crystalline Ta3WC4 gate electrode on amorphous Al2O3, interfacial oxygen 4.5 nm⁻²
functional: r2SCAN
remark: a learned potential made the glass
Φ_m,vac (separated metal slab): 6.571 eV

crystalline Zr3Mo on amorphous HfSiO4 with 2 O/nm² between them
functional: r2SCAN
remark: a learned potential made the glass
Φ_m,vac (separated metal slab): 3.689 eV
unrelaxed work of adhesion: 2.538 J/m2

largely disordered Sr3Nb gate electrode on amorphous HfSiO4, interfacial oxygen 7 nm⁻²
functional: r2SCAN
remark: a learned potential made the glass
Φ_m,vac (separated metal slab): 2.708 eV

GaW gate electrode on amorphous HfSiO4
functional: r2SCAN
remark: a learned potential made the glass
Φ_m,vac (separated metal slab): 4.453 eV
unrelaxed work of adhesion: 0.371 J/m2

Ir3Sn gate electrode on amorphous ZrO2
functional: r2SCAN
remark: a learned potential made the glass
Φ_m,vac (separated metal slab): 4.560 eV
unrelaxed work of adhesion: 0.774 J/m2

crystalline Mo3NbN4 gate electrode on amorphous ZrO2, interfacial oxygen 2 nm⁻²
functional: r2SCAN
remark: a learned potential made the glass
Φ_m,vac (separated metal slab): 4.789 eV
unrelaxed work of adhesion: 3.345 J/m2

CuNb gate electrode on amorphous ZrO2
functional: r2SCAN
remark: a learned potential made the glass
Φ_m,vac (separated metal slab): 4.019 eV
unrelaxed work of adhesion: 2.164 J/m2

crystalline V3HfN4 on amorphous HfO2 with 4.5 O/nm² between them
functional: r2SCAN
remark: a learned potential made the glass
Φ_m,vac (separated metal slab): 5.692 eV

Y gate electrode on amorphous Al2O3
functional: r2SCAN
remark: a learned potential made the glass
Φ_m,vac (separated metal slab): 3.011 eV

Ni3Ca gate electrode on amorphous Al2O3
functional: r2SCAN
remark: a learned potential made the glass
Φ_m,vac (separated metal slab): 2.596 eV
unrelaxed work of adhesion: 2.013 J/m2

crystalline Nb3ZrN4 gate electrode on amorphous ZrO2
functional: r2SCAN
remark: a learned potential made the glass
Φ_m,vac (separated metal slab): 2.599 eV
unrelaxed work of adhesion: 2.465 J/m2

crystalline W3ScN4 gate electrode on amorphous HfO2, interfacial oxygen 7 nm⁻²
functional: r2SCAN
remark: a learned potential made the glass
Φ_m,vac (separated metal slab): 5.097 eV

Bi3Zr gate electrode on amorphous HfO2
functional: r2SCAN
remark: a learned potential made the glass
Φ_m,vac (separated metal slab): 3.828 eV
unrelaxed work of adhesion: 0.924 J/m2

crystalline Ta3MoN4 gate electrode on amorphous HfSiO4
functional: r2SCAN
remark: a learned potential made the glass
Φ_m,vac (separated metal slab): 5.155 eV
unrelaxed work of adhesion: 0.928 J/m2

In3La gate electrode on amorphous HfO2
functional: r2SCAN
remark: a learned potential made the glass
Φ_m,vac (separated metal slab): 2.796 eV
unrelaxed work of adhesion: 1.727 J/m2

Zr3Pt gate electrode on amorphous Al2O3
functional: r2SCAN
remark: a learned potential made the glass
Φ_m,vac (separated metal slab): 3.412 eV
unrelaxed work of adhesion: 3.340 J/m2